First-principles data

transition-state theory on HSE06-D3(BJ)//r²SCAN+rVV10 with a CCSD(T) cluster correction run on α-cristobalite SiO2(101) with 4.9 NH2 per nm², etch step (*O)3SiF + HF(g) + HF(g) → (*O)2SiF2 + *OH + HF(g) (HF breaking the Si-O back bond, with a second HF as the proton's relay), 1.63 nm² cell (remark: r2SCAN+rVV10 missed its lab check on barriers; the surface is metastable, as it has a lower form) finished: log10 k (k in s⁻¹, reaction from the adsorbed state, 25 °C) = -13.2, log10 k (k in s⁻¹, reaction from the adsorbed state, 250 °C) = -2.5, log10 k (k in s⁻¹, reaction from the adsorbed state, 600 °C) = 3.2